First-principles data

- SrCaAl2O5 (space group No. 8): DFT-r2SCAN (remark: doubtful) hole mass (harmonic mean over directions) 1.368 m_e
- KCaAs (space group No. 129): HSE03 calculated smallest direct gap 2.047 eV
- Sn3Ge4SeTe6 (space group No. 8), neutral vacancy on the Ge sublattice (site 1 of 4), 42-site supercell, all Δμ = 0 relative to the elemental phases: DFT-PBEsol defect formation energy 0.38 eV
- corundum-type V2O3 (space group R-3c), H substituting for O, 16.7% H: DFT-r2SCAN lattice constant a 5.051 Å, lattice constant c 13.77 Å, mean distance from the doped site to its 4 nearest neighbours 2.040 Å, change in volume per atom 0.600 %
- CaYAgS3 (space group No. 11): MACE-MPA-0 (machine-learned potential) (remark: doubtful: the cell is unstable against strain in DFT) bulk modulus 54 GPa
- (100)-oriented HfO2 surface (space group No. 31), 8.5-Å-thick slab: MS1 (remark: doubtful: it includes the strain energy of another functional's geometry) surface energy 1.81 J/m2
- Ba7Al4Ge9 (space group Fmm2), neutral Ba vacancy (13-fold site), 40-atom cell: r²SCAN+SOC density of states within about 0.4 eV of the Fermi level 0.276 states/eV per atom
- BaFeRhAs2 (space group No. 119), neutral antisite Rh on the As sublattice, calculated in a cell of 25 atoms: r²SCAN+rVV10 spin polarisation near the Fermi level -4.76 %, largest spin moment on one atom 3.063 μB
- Cr2TaNbC4 (space group No. 166), Hf replacing Nb, 1/4 substitution: DFT-r2SCAN density of states within about 0.4 eV of the Fermi level 0.374 states/eV per atom, spin polarisation near the Fermi level 23.53 %, largest spin moment on one atom 2.191 μB
- (11-20)-oriented Ga5NP3As surface (space group No. 160), 5.6-Å-thick slab: DFT-r2SCAN mean distance to the nearest neighbour 2.213 Å, distance between the film's outermost nuclei 4.533 Å, shortest distance between two atoms 1.863 Å
- HfTeHBr (space group No. 160): DD-RSH-CAM calculated band gap 2.26 eV
- Zr2TiNb3N6 (space group No. 156), neutral vacancy on the N sublattice (site 1 of 6), calculated in a cell of 48 atoms: DFT-PBEsol density of states within about 0.4 eV of the Fermi level 0.372 states/eV per atom